chlorine diffusion along the CSL heterointerface of Rh(111) and Al-terminated α-phase Al2O3(0001), matched at 3:1 surface cells, rotated by 30°, Al2O3 strained by -2.2% and -2.2% by PBEsol (remark: the same calculation in r2SCAN missed its lab check; an idealized interface; the cell's two interfaces act on each other across the thin layer) => activation energy for migration of the Cl–vacancy pair on Rh sites along [-101] 2.13 eV, activation energy for migration of the Cl–vacancy pair on Rh sites along [1-21] 2.13 eV